First-principles data

constrained RPA (on r2SCAN's bands without spin) gives pyrochlore Lu2V2O7 (Fd-3m) (bands: r2scan) an on-site Coulomb repulsion U in the frontier d bands from constrained RPA of 3.4 eV, an intra-atomic exchange parameter J<sub>cRPA</sub> for the frontier d states of 0.45 eV, a U/W for the frontier d manifold in the constrained random-phase approximation of 2.49 and a ratio (cost of electron transfer between two ions)/(orbital broadening by hopping) of 2.44.